## Sn3SiSe5O3 (space group C2)
SCAN+rVV10 results
remark: doubtful: it includes the strain energy of another functional's geometry
mixing energy relative to Sn3SiO8 and Sn3SiSe8 in the C222 structure: 318.0 meV atom⁻¹

## ordered Sn1.5Si0.5Se3O (space group C222)
MACE-MPA-0 (machine-learned potential) results
remark: doubtful: the cell and its end members may not have kept one structure
mixing energy relative to Sn3SiO8 and Sn3SiSe8 in the C222 structure: 100.8 meV atom⁻¹